Simulation summary

Q: What does MACE-MPA-0 (machine-learned potential) give for a neutral Ta-on-Nb antisite (site 1 of 3) in Hf4TaNb3N8 in Pm (32-atom cell, from the pure elements)?
A: The E_f is 0.11 eV.

Q: What does PBEsol give for a neutral Al vacancy in WMo2Al in Fm-3m, no. 225 (32-atom cell, from the pure elements)?
A: The E_f is 3.25 eV.

Task: estimate the PBEsol result for a neutral Nb vacancy (site 2 of 2) in Ti4Nb3N7 in C2/m (42-atom cell, from the pure elements).
Answer: E_f 1.76 eV

Task: estimate the optB88-vdW result for a neutral N vacancy in Zr3N2 in R-3c, no. 167 (30-atom cell, Zr-rich) (remark: doubtful: it includes the strain energy of another functional's geometry).
Answer: E_f 0.07 eV

Q: What does BEEF-vdW give for neutral antisite Al on the Ge sublattice in La3RhAl3Ge2 in P31m, no. 157 (27-atom cell, from the pure elements) (remark: doubtful: it includes the strain energy of another functional's geometry)?
A: The E_f is 0.98 eV.

Task: estimate the HSE06 result for a neutral Pd self-interstitial in LaPd6Bi in P4/mmm, no. 123 (32-atom cell, from the pure elements) (remark: doubtful: it includes the strain energy of another functional's geometry).
Answer: E_f 1.08 eV

Task: estimate the PBEsol result for a neutral Mg vacancy in MgPt2Ga in I4/mmm, no. 139 (32-atom cell, from the pure elements).
Answer: E_f 1.70 eV

Q: What does rMS-RPBEl give for a neutral O interstitial in Y7Rh3 in P63mc (40-atom cell, Y-rich) (remark: doubtful: it includes the strain energy of another functional's geometry)?
A: The E_f is -4.89 eV.